Computed values

| crystal | symmetry | method | remark | result |
|---|---|---|---|---|
| KBrCl6 | C2/m | PET-MAD-S 1.6 (machine-learned potential) | - | ΔHf -0.67 eV/atom |
| ZnBa2SeO6 | R-3m, rhombohedral | DFT-r2SCAN | doubtful | harmonic mean of the directional hole effective masses 2.096 m₀ |
| IrTiO3 | R3c, rhombohedral | PET-OMat-S (machine-learned potential) | without LO-TO splitting | maximum zone-center phonon frequency (no LO-TO splitting) 536 cm-1 |
| FeNb8 | Fmmm, orthorhombic | GFN1-xTB (tight binding) | - | bulk modulus B0 106 GPa |